DFT results

| formula | symmetry | system | functional | remark | result | lab value |
|---|---|---|---|---|---|---|
| rhombohedral ordered Ga0.5Al0.5 | R-3m | tin atom occupying an aluminum lattice site (SnAl), 1 in 16 | GGA-PBE | doubtful | substitution energy 0.52 eV | - |
| zeta-Fe2N-type W2C | - | - | GGA-PBEsol | - | density of states within about 0.4 eV of the Fermi level 0.473 states/eV per atom | - |
| rhombohedral In2O3 | - | (10-11) face, 9.2 Å film | PET-OMAD-S+D3(BJ) (machine-learned potential) | - | surface energy 1.93 J/m2 | - |
| trigonal HfSiC2 | P3m1 | phosphorus atom occupying a carbon lattice site (PC) (site 3 of 6), 16.7% P | MS2 | doubtful | net spin moment of the cell 0.085 μB; largest spin moment on one atom 0.025 μB | - |
| monoclinic Ta2W4C3N3 | Cm | - | rev-vdW-DF2 | - | density of states within about 0.4 eV of the Fermi level 0.178 states/eV per atom; energy of mixing from TaW2N3 and TaW2C3 in the Amm2 structure -164.3 meV/atom | - |
| monoclinic ordered In0.75Al0.25P | Cm | (010) face, 10.3 Å film | GGA-PBE | - | electron affinity 4.15 eV | - |
| cubic ordered Zn0.25Cd0.75O | Pm-3m | - | r²SCAN | - | shear modulus (Hill average) 56.41 GPa; Young's modulus (Hill average) 151.1 GPa; Poisson's ratio (Hill average) 0.339; longitudinal speed of sound in a polycrystal 5.430 km/s; transverse speed of sound in a polycrystal 2.680 km/s; elastic Debye temperature 387.7 K | - |
| 1T-TiSe2 | - | - | LDA | - | density of states within about 0.2 eV of the Fermi level 0.340 states/eV per atom; mean Fermi velocity 3.626 10⁵ m/s | - |
| Mg2Sn | - | (111) film, about 12 Å thick, with Ca for the outermost Mg | GGA-PBE | - | mean distance to the nearest neighbour 2.970 Å; height between the outermost atoms 10.40 Å; distance from a replaced site to the nearest atom of the rest of the film 3.043 Å | - |
| monoclinic ordered In0.25Al0.75N | Cm | neutral nitrogen vacancy (VN) (site 1 of 4), 32-atom cell | GGA-PBE | doubtful: the moment doesn't fit the electron count, so bands are partly filled on this k-mesh | net spin moment of the cell 0.531 μB; largest spin moment on one atom 0.099 μB | - |
| K | - | (111) film, about 12 Å thick, with Cs for the outermost K | r2SCAN+D3(BJ) | doubtful | density of states within about 0.2 eV of the Fermi level 1.011 states/eV per atom | - |
| orthorhombic Ni2Ge | Pnma | (010) face, 3.8 Å film | r²SCAN | - | density of states within about 0.2 eV of the Fermi level 1.109 states/eV per atom | - |
| Ge2Si | Cm | Mn substituting for Si, 1 in 10 | LDA | - | net spin moment of the cell 3 μB; largest spin moment on one atom 3.617 μB | - |
| orthorhombic TiSnGe2O8 | Cmmm | neutral tin on the germanium site (SnGe), 24-atom cell | LDA | - | calculated widest gap near the Fermi level 1.789 eV; calculated gap between filled and empty levels 1.789 eV | - |
| clausthalite (PbSe) | - | (110) face, 8.8 Å film | revTPSS | - | electron affinity 3.48 eV | PbSe (Fm-3m): electron affinity 4.2 eV |
| MgZnSe2 | R3m | (11-20) surface, 12.4 Å film | r²SCAN | - | ionization energy 6.19 eV | - |
| cubic Li2AgCd | F-43m | - | PET-OMAD-S (machine-learned potential) | without LO-TO splitting | top optical phonon 348 cm-1 | - |
| Ga3Sc2AlP3N3 | Cm | - | LDA | doubtful: it includes the strain energy of another functional's geometry | energy of mixing from Ga3Sc2AlN6 and Ga3Sc2AlP6 in the P31m structure -26.93 meV/atom | - |
| Si8CGe7 | Amm2 | Sb substituting for Ge (site 2 of 4), 7.14% Sb | GGA-PBE | - | density of states within about 0.4 eV of the Fermi level 0.072 states/eV per atom | - |
| Mg2CdZnO4 | P3m1 | - | PBE+D3 | - | calculated band gap 0.95 eV | - |
| orthorhombic Ti2PtNiSi2 | Pmn21 | (100) face, 3.7 Å film | GGA-PBEsol | - | calculated band gap 0.00 eV | - |
| B1 TaC | - | (001) face, 17.9 Å film | GGA-PBE | - | mean distance to the nearest neighbour 2.204 Å; distance between the film's outermost nuclei 15.84 Å; shortest distance between two atoms 2.101 Å | - |
| tetragonal WO3 | P4/nmm | tantalum atom occupying a tungsten lattice site (TaW), 12.5% Ta | GGA-PBE | - | lattice constant a 5.395 Å; lattice constant c 3.972 Å; mean distance from the doped site to its 5 nearest neighbours 1.948 Å; change in volume per atom 0.801 % | - |
| rhombohedral Sc2CSe | R3m | (11-20) face, 7.6 Å film | r²SCAN | - | surface energy 0.76 J/m2 | - |
| cubic RuO2 | Pa-3 | neutral interstitial nitrogen atom (N_i), 24-atom cell | GGA-PBE | - | density of states within about 0.4 eV of the Fermi level 0.491 states/eV per atom | - |
| trigonal NbMo3Se5Te3 | P3m1 | arsenic atom occupying a selenium lattice site (AsSe) (site 4 of 5), 20% As | GGA-PBE | doubtful | density of states within about 0.4 eV of the Fermi level 0.454 states/eV per atom | - |
| monoclinic PtNiGeSi | P21/m | - | MACE-MPA-0 (machine-learned potential) | - | bulk modulus 146 GPa | - |
| orthorhombic TaMo | Cmmm | (100) face, 11.2 Å film | PET-OMat-S (machine-learned potential) | - | surface energy 3.04 J/m2 | - |
| Mo3Te2Se4 | - | atomically thin sheet | PET-OMat-S (machine-learned potential) | doubtful: the cell and its end members may not have kept one structure | energy of mixing from MoTe2 and MoSe2 as such sheets 5.778 meV/atom | - |
| Co2Ni2Si7Ge | Fmm2 | Cu substituting for Si (site 1 of 5), 1 in 14 | r²SCAN | - | density of states within about 0.4 eV of the Fermi level 0.279 states/eV per atom | - |
| wurtzite Si0.5Ge0.5 | - | (10-10) face, 6.8 Å film, hydrogen-capped | GGA-PBEsol | - | surface energy relative to the bulk and H2 molecules 0.252 J/m² | - |
| rhombohedral Zr2Rh2BiSb | R3m | lead atom occupying a bismuth lattice site (PbBi), 1 in 4 | r²SCAN | doubtful: it includes the strain energy of another functional's geometry | substitution energy 0.83 eV | - |